{"compound": "Mg3Y2Cu", "space_group": "R-3m", "system": "neutral Cu vacancy, 24-atom cell", "method": "r2SCAN+D3(BJ)+SOC", "density of states within about 0.4 eV of the Fermi energy [states/eV per atom]": 0.827}
{"compound": "Al2PrSi2", "space_group": "P-3m1", "system": "(10-11) surface plane, d_slab = 6.4 Å", "method": "PBEsol+SOC", "net magnetic moment μ [μ_B/atom]": 0.5}
{"compound": "MgLa7", "space_group": "Fm-3m", "system": "neutral Mg vacancy, 32-atom cell, Mg-rich", "method": "r2SCAN meta-GGA", "formation energy [eV]": 1.9}
{"compound": "IrRh", "space_group": "Pmmn", "system": "(110) surface, 8.8 Å film", "method": "r2SCAN meta-GGA", "electron work function [eV]": 5.4}
{"compound": "ReO3-type aluminum fluoride", "system": "neutral point defect He_i, supercell of 64 atoms, under aluminum-rich conditions", "method": "HSE06 hybrid DFT", "remark": "doubtful: it includes the strain energy of another functional's geometry", "formation energy [eV]": 0.2}
{"compound": "In6Se5S", "space_group": "P3m1", "system": "point defect Cd_In (site 2 of 6), 1-in-18 replacement", "method": "DD-RSH-CAM", "maximum site-projected spin moment [μ_B]": 0.123}
{"compound": "Pt2MnZr", "space_group": "I-4m2", "method": "r2SCAN meta-GGA", "density of states within about 0.2 eV of the Fermi energy [states/eV per atom]": 0.356, "Fermi velocity averaged over the Fermi surface [10⁵ m/s]": 5.210, "degree of spin polarisation around E_F [%]": -32.74, "maximum site-projected spin moment [μ_B]": 3.796}
{"compound": "PtPd3Rh4O8", "space_group": "R-3m", "method": "MACE-MPA-0 (machine-learned potential)", "C44 [GPa]": 39.46, "highest phonon frequency at q = 0 for the cell used in the calculation [cm⁻¹]": 531.3, "alloy formation enthalpy from the R-3m parent compounds RhPdO2 and RhPtO2 [meV/atom]": 15.89, "VRH Poisson's ratio": 0.359, "isotropic aggregate V_P [km s⁻¹]": 4.582, "transverse sound velocity v_t of the polycrystalline aggregate [km s⁻¹]": 2.146}